Q: What does HSE06 (partly with r²SCAN force constants) + T-matrix give for interstitial fluorine in MgO (magnesium oxide) (charge -1) (remark: not checked against measurements; the defect's scattering is probably a little low; a charged defect's resonance can depend on the cell's size)?
A: The lowest resonant phonon-scattering frequency, sharp or broad, from the scattering phase shifts is 2.2 THz.

Q: What does HSE06 (partly with r²SCAN force constants) + T-matrix give for silicon-site gold in 4H-CSi (4H polytype, hexagonal (h) Si site, charge -1, 2 unpaired electrons) (remark: not checked against measurements; the defect's scattering is probably a little low; a charged defect's resonance can depend on the cell's size; leaves out scattering by the defect's spin or reorientation; from a small supercell, whose images affect the defect strongly; the force constants are rough)?
A: The lowest resonant phonon-scattering frequency, sharp or broad, from the scattering phase shifts is 2.5 THz.

Q: What does PBEsol (partly with r²SCAN force constants) + T-matrix give for interstitial iron in AlN (aluminum nitride) (charge +3, 1 unpaired electron) (remark: not checked against measurements; the defect's scattering is probably a little low; a charged defect's resonance can depend on the cell's size; leaves out scattering by the defect's spin or reorientation)?
A: The lowest resonant phonon-scattering frequency, sharp or broad, from the scattering phase shifts is 5.2 THz.

Q: What does r²SCAN + T-matrix give for oxygen vacancies in beta-Ga2O3 (space group C2/m, monoclinic) (fourfold O site, charge +2) (remark: not checked against measurements; the defect's scattering is probably a little low; a charged defect's resonance can depend on the cell's size; a lower structure may have been missed; this charge state may not be the stable one)?
A: The lowest resonant phonon-scattering frequency, sharp or broad, from the scattering phase shifts is 3.2 THz.

Q: What does HSE06 (partly with r²SCAN force constants) + T-matrix give for Y on Zn's site in ZnInGaO4 (space group R3m) (ordered model, charge +1) (remark: not checked against measurements; the defect's scattering is probably a little low; a charged defect's resonance can depend on the cell's size; the real, disordered material conducts heat much less well)?
A: The lowest resonant phonon-scattering frequency, sharp or broad, from the scattering phase shifts is 5.5 THz.

Q: What does HSE06 (partly with r²SCAN force constants) + T-matrix give for gallium-site lead in GaN (gallium nitride) (charge -1) (remark: not checked against measurements; the defect's scattering is probably a little low; a charged defect's resonance can depend on the cell's size)?
A: The lowest resonant phonon-scattering frequency, sharp or broad, from the scattering phase shifts is 2.1 THz.

Task: estimate the HSE06 (partly with r²SCAN force constants) + T-matrix result for phosphorus-site chlorine in zinc-blende AlP (charge +2) (remark: not checked against measurements; the defect's scattering is probably a little low; a charged defect's resonance can depend on the cell's size).
Answer: lowest resonant phonon-scattering frequency, sharp or broad, from the scattering phase shifts 2.5 THz

Task: estimate the r²SCAN + T-matrix result for oxygen-site carbon in sapphire (Al2O3) (charge +4, C relaxed off the site, like an interstitial beside a vacancy) (remark: not checked against measurements; the defect's scattering is probably a little low; a charged defect's resonance can depend on the cell's size).
Answer: lowest resonant phonon-scattering frequency, sharp or broad, from the scattering phase shifts 4.9 THz